Q: What does PET-OMAD-S (machine-learned potential) give for the (11-20) surface of YScPd4Sn2 in R-3m (9.3 Å film)?
A: The γ_surf is 1.1 J/m^2.